Computed values

An O atom (bonded to 2 In and 1 Ga; 2.57 Å from the defect) at interstitial H (charge -1; as H on metal; nearest metals Ga at 1.8 Å, In at 1.9 Å, Ga at 2.7 Å, Zn at 3.0 Å and In at 3.1 Å) in amorphous-phase InGaZnO<sub>4</sub> was studied in r²SCAN (remark: not checked against measurements; a learned potential made the glass; usually not the lowest form at this charge; without the cell's charged background, about 0.2 eV higher per unit of positive charge; with the core hole its sign may differ), where its O 1s XPS binding energy shift (initial-state approximation) referenced to the mean of all O sites in the defect-free film equals -0.06 eV and its initial-state O 1s core-level shift (CLS) from the same atom's binding energy in the pristine structure equals -0.17 eV.